First-principles data

gas-phase reaction Mo(CO)5(NMe3) → Mo(CO)5 + NMe3; ωB97M-V//PBE0-D3(BJ) (remark: this method missed its lab check); Gibbs free energy of reaction at 700 K and 1 bar: 9 kJ/mol
gas-phase reaction Fe(CO)4(PF3) → Fe(CO)4 + PF3; ωB97M-V//PBE0-D3(BJ) (remark: this method missed its lab check; unsure, as CCSD(T) disagrees; a ground state's spin is unsure); Gibbs free energy of reaction at 700 K and 1 bar: -1 kJ/mol